First-principles data

Formula	System	Method	Remark	Result
the reaction Mo(C6H6)(CO)* → Mo(CO)* + C6H6* on Mo(110)	-	rev-vdW-DF2	this method puts whole depositions too far uphill; close to its periodic image, so may depend on the cell's size	energy change of the surface reaction, each species adsorbed on its own 0.44 eV
N on O's site in amorphous In-Ga oxide (In:Ga = 3:1)	at an O site originally bonded to In at 2.06 Å, In at 2.07 Å, In at 2.10 Å	hybrid DFT (HSE06)	a learned potential made the glass; not checked against measurements, and a related check on crystals missed; the RPA puts such levels lower in energy; one site in one model	(1+/1-) thermodynamic transition level below the conduction band edge 0.06 eV